Computed values

Within PET-MAD-S 1.6 (machine-learned potential), the (11$\bar{2}$0) facet of Li$_{2}$Mg$_{4}$CoAu (R$\bar{3}$m, rhombohedral) (6.8 Å thick) is found to have a γ$_{surf}$ of 1.02 J/m^2.